r2SCAN run on MgScNiCu (F-43m), Cd substituting for Sc, 1 in 8 finished: energy of substitution = 1.12 eV
WC run on AgCu4Sn intermetallic (F-43m, #216), substitutional indium impurity at the tin site, 1 out of 4 (remark: doubtful: it includes the strain energy of another functional's geometry) finished: energy of substitution = 0.02 eV
rev-vdW-DF2 run on CaAl2O4 (monocalcium aluminate) (P2_1/m, #11), substitutional mercury impurity at the aluminum site (site 2 of 2), 1 out of 16 (remark: doubtful: it includes the strain energy of another functional's geometry) finished: energy of substitution = 10.98 eV
HSE06 run on Si6CSn4Ge (P1, #1), substitutional arsenic impurity at the tin site (site 2 of 4), 1 out of 12 (remark: doubtful: it includes the strain energy of another functional's geometry) finished: energy of substitution = 0.45 eV